With RPBE ΔSCF on r2SCAN+rVV10 geometries, we obtain for a surface Co atom (bonded to 7 Si, and to Sn of the adsorbate; 0.4 Å below the adsorbate-free surface's top heavy atom) beside reacted Sn(NMe2)4 (split into C6H18N3Sn (on Co and Si) and C2H6N (on Si)) on adsorbate-free (111) surface of CoSi₂ with Si/Co/Si as its top three atomic layers (coverage 0.91 × 10¹⁴ cm⁻²) (remark: its lab check passed, but had no case like this; other products may be lower) a Co 2p3/2 binding energy shift relative to the substrate peak of -0.22 eV.
Calculations on a surface Co atom (bonded to 9 Co, and to Si of the adsorbate; level with the adsorbate-free surface's top heavy atom; one of 2 alike) beside the adsorbed product of the step SiMe3* → SiMe2* + Me* (earlier: SiMe3(NMe2) dissociates at its bond to NMe2) on clean Co(0001) (coverage 1.19 × 10¹⁴ cm⁻²) with PBEsol ΔSCF on r2SCAN+rVV10 geometries (remark: its lab check passed, but had no case like this; the product may have lower forms; about the mean of a spin-split line) yield a Co 2p3/2 binding energy shift relative to the substrate peak of -0.10 eV.